An In atom (with a share of the trapped electrons; neighbours O at 2.12 and 2.19 Å; nearest metal In at 3.39 Å; 3.6 Å from the defect) at interstitial H (charge -1; as a hydroxyl; nearest metals Zn at 2.5 Å, In at 2.7 Å, In at 2.7 Å, Ga at 2.9 Å and Ga at 3.6 Å) in InGaZnO₄ (amorphous, low density, 4.75 g/cm³) was studied in HSE06 on r2SCAN geometries (remark: such values missed their lab check, which had only other elements; a learned potential made the glass; it may ionize in a larger cell; metals trap two of the electrons, and in HSE06 such forms are almost never as stable as charge +1), where its ¹¹⁵In nuclear quadrupole coupling constant (C_Q) equals 448 MHz and its electric-field-gradient (EFG) asymmetry η equals 0.67.

Within DFT-PBEsol, Mo_2/SiO₂(101) (α-cristobalite, 4.9 Si-H nm⁻²) (adsorbed without reacting with the surface) (remark: the same calculation in r2SCAN+rVV10 missed its lab check; rests on an intact structure that is metastable against reacting with the surface) is found to have an energy of the heaped or upright form less the flat-lying form of -0.09 eV.

an O vacancy near the interface of amorphous Al2O3 on amorphous SiO2 (4.7 Å into the amorphous SiO2 from interface 1, at a site bonded to 2 Si, Fermi level at the VBM of amorphous Al2O3, against O2 molecules) was studied in HISS (remark: one site in one model; a lower state of another sort isn't counted; not checked against measurements), where its formation energy for a defect charge of +1 equals 4.51 eV.

Within DFT-PBEsol, Ga on Rh's site at the 1/2⟨110⟩ edge dislocation in Rh (Fm-3m) (Burgers vector 1/2⟨110⟩, line along ⟨112⟩, glide plane (111), one defect per 9.3 Å of line) is found to have a shortest bond length of Ga at the dislocation core of 2.49 Å, a Loewdin partial charge of the gallium atom at the dislocation core of -0.69 e, a separation between the most favourable binding site and the centre of the dislocation core of 2.5 Å and an excess Voronoi volume of the lowest-energy site, evaluated in the undecorated dislocation core of -2.0 %.

Within B2GP-PLYP-D3(BJ)//ωB97X-D3(BJ), the gas-phase dissociative electron attachment e⁻ + SiMeI → SiI⁻ + CH3 (remark: not checked against measurements) is found to have a reaction threshold energy from thermochemistry at 0 K of 1.50 eV.

An O atom (bonded to 4 In; 2.71 Å from the defect) at an O vacancy (charge +2; the missing O was bonded to 4 In and 1 Ga; nearest metals Ga at 2.2 Å, In at 2.2 Å, In at 2.4 Å, In at 2.5 Å and In at 2.6 Å) in amorphous In-Ga oxide (In:Ga = 3:1) was studied in LAK on r2SCAN geometries (remark: such values missed their lab check; a learned potential made the glass; includes a lasting rearrangement of the glass), where its C_Q(¹⁷O) equals 2.90 MHz.

a Si dangling-bond site (backing atoms Si, Si, O) with incorporated fluorine in the vicinity of the interface of HfO₂ with (001)-oriented Si (at a depth of 0.5 Å in Si, measured from interface 1 between its upper (001) face and HfO₂) was studied in DFT-r2SCAN (remark: one site in one model; the site was built around H, so may be tight; a lower structure may be missing; not checked against measurements), where its Eb (positive if bound) vs. F_i at a depth of 7.9 Å in Si, at EF = Ev(Si) equals 3.05 eV, its E_bind w.r.t. interstitial F lying 7.9 Å into the Si (mid-gap Fermi energy in Si, positive for exothermic binding) equals 3.43 eV and its energy released on capture of an interstitial F atom from 7.9 Å inside the Si (EC − EF = 0 in Si) equals 3.54 eV.

Within r2SCAN + T-matrix and Boltzmann transport, an aluminum atom occupying a gallium lattice site (AlGa) in alpha-Ga₂O₃ (R3̄c) (defect conc. 1E20/cm³, charge 0) (remark: this method missed its lab check) is found to have a mean rate of pure mass-difference scattering of phonons by defects at 1.5 THz of 0.085 ns⁻¹, a mean rate of pure mass-difference scattering of phonons by defects at 2 THz of 0.28 ns⁻¹, a mean rate of pure mass-difference scattering of phonons by defects at 3 THz of 1.5 ns⁻¹, a mean rate of pure mass-difference scattering of phonons by defects at 4 THz of 7.8 ns⁻¹, a mean rate of pure mass-difference scattering of phonons by defects at 6 THz of 34 ns⁻¹ and a mean rate of pure mass-difference scattering of phonons by defects at 8 THz of 45 ns⁻¹.

Interstitial H (charge -1; 0.4 Å into the amorphous SiO2 from the interface; nearest its centre are H at 0.0 Å, Si at 1.6 Å and Zr at 2.1 Å) in a stack of (100)-oriented orthorhombic Hf₀.₅Zr₀.₅O₂ on amorphous SiO₂ was studied in PBEsol on HSE06 geometries (remark: atoms' shifts narrowly missed their lab check; one small model of the interface; the alloy is an ordered stand-in), where its defect-induced initial-state ΔEB(Si 2p) for one atom at a distance of 1.6 Å from the defect center equals -0.42 eV, its defect-induced initial-state ΔEB(Zr 3d) for one atom at a distance of 2.1 Å from the defect center equals -0.33 eV, its defect-induced initial-state ΔEB(O 1s) for one atom at a distance of 2.2 Å from the defect center equals -0.59 eV, its defect-induced O 1s core-level binding energy shift (initial-state approximation, single atom at 2.3 Å from the defect centre, lower-valued of 2 groups there) equals -0.87 eV, its defect-induced O 1s core-level binding energy shift (initial-state approximation, single atom at 2.3 Å from the defect centre, higher-valued of 2 groups there) equals -0.53 eV and its defect-induced initial-state ΔEB(O 1s) for one atom at a distance of 2.4 Å from the defect center equals -0.24 eV.

The reaction N-H* + AlCl3 → N-AlCl2* + HCl on NH₂/NH-terminated amorphous Si₃N₄ (4.3 NH₂/nm², 4.3 NH/nm²) (lateral cell area: 1.16 nm²) was studied in ωB97M-V//r2SCAN+rVV10 (remark: not checked against measurements; its edge-sharing tetrahedra may be unusually reactive; one patch of a glass that a learned potential made; the slab has a lower form), where its reaction energy from the separated reactants to the separated products equals -1.04 eV.

Within rev-vdW-DF2, W(CH₃C(CH₂)(CH₃)N)* → W* + CH₃C(CH₂)(CH₃)N* on W(110) (remark: this method puts whole depositions too far uphill) is found to have a reaction energy with each species adsorbed separately of -0.29 eV.

wurtzite Al0.75Sc0.25N with Mg on 4.17% of the cation sites and Si on 4.17% of the cation sites (stress-free, one quasi-random Al32Sc12Si2Mg2N48 cell) was studied in r2SCAN+rVV10 (remark: not checked against measurements), where its a-axis lattice parameter equals 3.224 Å and its lattice parameter c equals 4.996 Å.

surface-bound Mo(OH)Cl₄ on (001)-oriented, Mo/N-terminated beta-phase Mo₂N was studied in rev-vdW-DF2, where its net QTAIM charge on the adsorbate equals -1.35 e, its ΔΦ (after minus before adsorption) at one adsorbate per 1.08 nm² equals 1.20 eV and its highest-frequency harmonic mode of the adsorbate equals 3616 cm-1.

Within DD-PBE0, a substitutional fluorine impurity (F_O) in amorphous In-Ga-Zn-O of composition In:Ga:Zn = 3:1:1 (oxygen site, original nearest neighbors: Ga 1.83 Å, In 2.07 Å, In 2.20 Å) (remark: a learned potential made the glass; not checked against measurements; one site in one model; includes a lasting rearrangement of the glass) is found to have a (+/-) thermodynamic transition level below the conduction band edge of -0.93 eV.

Within scalar-relativistic PBE0, an isolated pair of neutral Sb and Lu atoms (lowest electronic state found, relative to the separate atoms) (remark: not checked against measurements) is found to have a pair potential V(r) at r = 1.5 Å of 35.14 eV, a pair potential V(r) at r = 1.6 Å of 23.20 eV, a pair potential V(r) at r = 1.8 Å of 9.487 eV, a pair potential V(r) at r = 2 Å of 2.726 eV, a pair potential V(r) at r = 2.2 Å of -0.538 eV and a pair potential V(r) at r = 2.4 Å of -1.874 eV.

Within LAK, H interstitial in a stack of monoclinic ZrO₂(010) between two TiN(001) electrodes with 5.5 more O per nm² (at interface 1, 2.0 Å away from the last atomic plane of the electrode, 9.2×10¹³ cm⁻²) (remark: one site in one model; not checked against measurements) is found to have a defect formation energy for electrons exchanged with the electrode Fermi level, with respect to H₂ molecules of 0.19 eV.

An O atom (neighbours Zn at 1.95 Å (which has 4 O), Ga at 1.97 Å (6 O), Zn at 2.03 Å (4 O), In at 2.24 Å (6 O); 2.54 Å from the defect) at interstitial H (charge 0; as H on metal; nearest metals Zn at 2.0 Å, Zn at 2.1 Å, Ga at 2.8 Å, Zn at 2.9 Å and Ga at 3.0 Å) in amorphous phase of In-Ga-Zn-O with 2:2:1 cation stoichiometry was studied in HSE06 on r2SCAN geometries (remark: a learned potential made the glass; this form is never the stable one in HSE06), where its site-projected s spin magnetisation (PAW sphere) equals 0.004 electrons and its p-projected spin density integrated over the atomic PAW sphere equals 0.050 electrons.

Within r2SCAN with HSE06 band edges + a hydrogenic model with r2SCAN's band mass, B on Zn's site in wurtzite ZnO (P63mc) (remark: the host's gap may be too narrow; this method missed its lab check) is found to have a (+/0) thermodynamic transition level above the valence band edge of 2.51 eV and a (+/0) thermodynamic transition level below the conduction band edge of 0.03 eV.

Within DFT-PBEsol, HfO₂:Ti (12.5 cat%) in the monoclinic P21/c phase (coherent with the (001) plane of the polar phase at 0% biaxial strain, in its own most stable orientation, one SQS supercell (Hf₂₈Ti₄O₆₄)) (remark: not checked against measurements) is found to have a shortest lattice parameter of the pseudocubic cell of 4.977 Å, a middle pseudocubic lattice parameter of 5.208 Å and a largest pseudocubic lattice parameter of 5.229 Å.

atomic Cl adsorbed on GaN(10-10), with one F on each top Ga and one H on each top N (adsorbate density 1.01 nm^-2) was studied in r2SCAN+rVV10 (remark: not checked against measurements), where its adsorption energy, negative when adsorption is favourable equals -0.41 eV and its energy of adsorption from half an isolated Cl₂ molecule equals 0.90 eV.

an adatom of Ti on free-standing monolayer 2H-WS2 was studied in rev-vdW-DF2 (remark: such values missed their lab check), where its (2+/+) thermodynamic transition level above the valence band edge equals -0.18 eV, its (2+/+) thermodynamic transition level below the conduction band edge equals 2.04 eV and its (+2/+1) charge transition level relative to the vacuum level equals -6.11 eV.

Within PBEsol on r2SCAN+rVV10 geometries, a free-standing (111) film of 3 cation layers cut from monoclinic (P21/c) Hf0.5Zr0.5O2 (Hf and Zr in alternate planes, in-plane lattice relaxed, with areas as cut, bare) (remark: not checked against measurements) is found to have a surface energy (mean of both faces) of 1.22 J/m^2, an energy with respect to the bulk monoclinic (P21/c) phase of 623.2 meV per cation and an absolute electrostatic potential energy difference between the vacuum regions on either side of the slab of 0.00 eV.

Li7Pb2 (P-3m1) (r2SCAN structure) was studied in r2SCAN + SOC + Boltzmann transport with a constant mean free path (remark: the same calculation in r2SCAN missed its lab check; so anisotropic that a polycrystal's value can lie far from the mean), where its 1/(e·abs(mean RH)) at 295 K equals 0.689 ×10²² cm⁻³ and its Hall mobility μH at 295 K per nanometer of mean free path equals 3.12 cm2/V·s.

Within LAK on r2SCAN geometries, an O atom (bonded to 2 In and 1 Ga; 3.92 Å from the defect) at interstitial H (charge +1; as a hydroxyl; nearest metals Zn at 2.2 Å, Ga at 2.4 Å, In at 2.5 Å, In at 2.8 Å and In at 2.9 Å) in amorphous phase of In-Ga-Zn-O with 5:1:3 cation stoichiometry (remark: such values missed their lab check; a learned potential made the glass; the sign means little, as η is near 1) is found to have a C_Q(¹⁷O) of 3.36 MHz.